Simulation summary

We ran r²SCAN+rVV10 on Ag3HfS4 in P-43m, no. 215 and found that its real dielectric function ε1(633 nm) is 3.5 and its imaginary dielectric function ε2(633 nm) is 0.43.